First-principles data

compound	case	functional	¹⁷O isotropic hyperfine coupling constant [MHz]	¹⁷O anisotropic hfi parameter (A∥ − a)/2 [MHz]	electric quadrupole interaction constant eQV_zz/h of O-17 [MHz]	∫(ρ↑ − ρ↓) dV over the atom's Voronoi cell [electrons]
monoclinic HfO2	defect pair of W at the Hf position and Lu at the Hf position, charge 0, spin 1/2, about C1 symmetry, nucleus: O with 1 W at 2.12 Å and 3 Hf at 2.17 to 2.27 Å, 2.12 Å from the atom with the most spin	DD-PBE0 on HSE06 geometries	-0.39	-4.95	-2.39	0.038